Calculated properties

Calculations on a single magnesium impurity atom in ordered Hf0.5Zr0.5C [P4/mmm] with DFT-r2SCAN yield a dilute heat of solution of Mg of 2.50 eV, a solution energy of Mg at the solubility limit of 2.50 eV and a Mg solute misfit volume ΔV of 0.3 Å3.

With DFT-r2SCAN, we obtain for a single magnesium impurity atom in orthorhombic MoGe2 a dilute heat of solution of Mg of 1.11 eV, a solution energy of Mg at the solubility limit of 1.57 eV and a Mg solute misfit volume ΔV of 3.4 Å3.

Calculations on a single magnesium impurity atom in Nb5Si3 [P6_3/mcm] with DFT-r2SCAN yield a dilute heat of solution of Mg of 0.76 eV, a solution energy of Mg at the solubility limit of 0.76 eV and a Mg solute misfit volume ΔV of 2.5 Å3.

With DFT-r2SCAN, we obtain for a single magnesium impurity atom in FeSi2 [P4/mmm] a dilute heat of solution of Mg of 0.62 eV, a solution energy of Mg at the solubility limit of 0.88 eV and a Mg solute misfit volume ΔV of 6.0 Å3.

With DFT-r2SCAN, we obtain for a single magnesium impurity atom in NiIr3 [I4/mmm] a dilute heat of solution of Mg of -0.71 eV, a solution energy of Mg at the solubility limit of 0.53 eV and a Mg solute misfit volume ΔV of 3.7 Å3.

With DFT-r2SCAN, we obtain for a single magnesium impurity atom in ZrMoN [P4/nmm] a dilute heat of solution of Mg of -0.41 eV, a solution energy of Mg at the solubility limit of 1.15 eV and a Mg solute misfit volume ΔV of -2.2 Å3.

With DFT-r2SCAN, we obtain for a single magnesium impurity atom in Hf3Zr2N4 [C2/m] a dilute heat of solution of Mg of 1.06 eV, a solution energy of Mg at the solubility limit of 1.06 eV and a Mg solute misfit volume ΔV of -1.8 Å3.

With DFT-r2SCAN, we obtain for a single magnesium impurity atom in Ti8CN2 [C2/m] a dilute heat of solution of Mg of 1.72 eV, a solution energy of Mg at the solubility limit of 1.72 eV and a Mg solute misfit volume ΔV of 1.6 Å3.